Simulation summary

[PBEsol] W substituting for Co at the Σ3 (112)[1-10] symmetric tilt grain boundary in fluorite CoSi2, 0.96 solute atoms per nm² (remark: not checked against measurements): segregation energy from the same sort of site in bulk CoSi2 (negative if bound) (most stable site) = -1.08 eV